We ran GGA-PBE on the (110) surface of Heusler ScCu2In (space group Fm-3m) (9.1 Å film) and found that its nearest-neighbor distance averaged over all atoms is 2.753 Å, its film thickness t from the outermost nuclear positions is 6.963 Å and its minimum interatomic distance is 2.742 Å.
We ran revPBE+D3(BJ) on a neutral N vacancy (site 1 of 4) in InAl3N4 (space group P3m1) (32-atom cell) (remark: doubtful) and found that its total spin magnetic moment of the cell is 0.499 Bohr magnetons and its largest local magnetic moment (spin contribution) is 0.019 Bohr magnetons.
When a neutral native Pb interstitial in MgPbZr₂S₆ (space group Pm) (supercell of 30 atoms) is calculated with GGA-PBEsol, the maximum atomic displacement in the host lattice is 0.483 Å.
We ran r2SCAN+rVV10 on barium calcium tungstate (space group I4/m) and found that its E_f is -3.14 eV/atom.